With DFT-r2SCAN, we obtain for Al3 Y1 in P6_3/mmc an avg. Im ε_inter for λ from 800 to 2500 nm of 41. Calculations on Bi1 Ge1 La2 in Cmcm with r²SCAN+rVV10 yield an avg. Im ε_inter for λ from 800 to 2500 nm of 15. With r²SCAN+rVV10, we obtain for SrPtSb2 in P21/m an avg. Im ε_inter for λ from 800 to 2500 nm of 27. Calculations on HfB12 in Fm-3m with DFT-r2SCAN yield an avg. Im ε_inter for λ from 800 to 2500 nm of 8.4. Calculations on Ca1 Ni2 P1 Si1 in P4/nmm with DFT-r2SCAN yield an avg. Im ε_inter for λ from 800 to 2500 nm of 25. With DFT-r2SCAN, we obtain for Pd3 Se8 in R-3 an avg. Im ε_inter for λ from 800 to 2500 nm of 21. With DFT-r2SCAN, we obtain for Hf2TiPd2Al5 in P4/mbm an avg. Im ε_inter for λ from 800 to 2500 nm of 41. With DFT-r2SCAN, we obtain for Ir1 Sc1 Ti1 in P-62m an avg. Im ε_inter for λ from 800 to 2500 nm of 25. With DFT-r2SCAN, we obtain for Cu1 Pd2 Pt7 Sb2 in Cmmm an avg. Im ε_inter for λ from 800 to 2500 nm of 65. Calculations on Nb1 Si1 Ti1 in Pnma with DFT-r2SCAN yield an avg. Im ε_inter for λ from 800 to 2500 nm of 42. With DFT-r2SCAN, we obtain for Co1 Cr1 Ir2 in Cmcm an avg. Im ε_inter for λ from 800 to 2500 nm of 45. With DFT-r2SCAN, we obtain for Hf1 Mo1 Ti1 Zn1 in P4mm an avg. Im ε_inter for λ from 800 to 2500 nm of 30.